Calculated properties

HSE06-D3//r²SCAN+rVV10 run on PCl₃ adsorbate on the (101) surface of α-cristobalite SiO₂ bearing 2.4 Me3SiO– and 2.4 OH groups per nm², molecularly adsorbed at 0.61 per nm² (remark: not checked against measurements; distant slab atoms move, so it may depend on the cell's size; one of several forms of this termination) finished: adsorption energy E_ads (negative = exothermic) = -0.48 eV